DFT results

AgSeO3 in P21/m by PBEsol+D3(BJ) (remark: doubtful) → directionally averaged hole effective mass (harmonic mean) 2.458 m0
triclinic V2Mg2O7 by r2SCAN (remark: doubtful) → directionally averaged hole effective mass (harmonic mean) 2.560 m0
ZrAl2BaO6 in #148 by LDA+U (remark: doubtful) → directionally averaged hole effective mass (harmonic mean) 1.995 m0
Hg3PI3 in Pm, on the lattice of Hg3AsI3 by LDA → directionally averaged hole effective mass (harmonic mean) 0.216 m0